Simulation summary

* electron-induced heterolytic cleavage TiF(NH3) → Ti(NH3)⁺ + F⁻ in the gas phase: r²SCAN-D4//ωB97X-D3(BJ) (remark: not checked against measurements; a ground state's spin is unsure) thermodynamic threshold (T = 0 K) 8.25 eV